Simulation summary

Compound	System	Functional	Remark	Effective correlation energy U (negative for negative-U behavior), charge state 0 [eV]
Fe on Ga's site near the interface of amorphous Al2O3 on amorphous InGaZnO4	0.4 Å into the amorphous InGaZnO4 from interface 2, at a site bonded to 5 O	HISS	one site in one model	1.94